DFT results

YScCS (R3m) / MACE-MPA-0 (machine-learned potential) (remark: without LO-TO splitting) / highest optical phonon frequency at Γ: 455 1/cm